{"formula": "C", "sg": "Fd-3m", "case": "substitutional zirconium dopant, charge -1, spin 1/2, about D2d symmetry, nucleus: C with 4 C at 1.51 to 1.54 Å, 5.07 Å from the atom with the most spin, mean of 8 alike", "xc": "PBEsol on HSE06 geometries", "isotropic ¹³C hyperfine coupling constant [MHz]": 5.93, "¹³C anisotropic hyperfine parameter b (A∥ = a + 2b) [MHz]": 0.01, "spin-up minus spin-down electron count in the atom's Voronoi cell [electrons]": 0.002}